Computed values

Pt2FeNi2Si2 (platinum iron nickel silicide) in #12 by PBEsol => energy of mixing from Pt2Ni3Si2 and Pt2Fe3Si2 in the C2/m structure 28.97 meV/atom, Poisson's ratio (Hill average) 0.349, longitudinal speed of sound in a polycrystal 5.026 km/s, transverse speed of sound in a polycrystal 2.420 km/s, elastic Debye temperature 351.0 K